Simulation summary

- hydroxylated bixbyite Y2O3(111), with 3.1 bridging OH per nm², O atom (in CH3O3S; bonded to S, and to Y of the surface; one of 3 alike) of the adsorbed product of the step OH* + MeSO3H → O3SMe* + H2O, coverage 0.52 per nm²: r2SCAN+rVV10 (remark: the product may have lower forms) bond length O-S 1.46 Å, bond length O-Y (to the surface) 2.43 Å, height above the adsorbate-free surface's top heavy atom 0.8 Å